compound  space group  method  energy released on reaction with solid S (RPA) [eV per S atom]
TaMnCo4  F-43m  the RPA on a reaction (on r²SCAN's orbitals)  1.92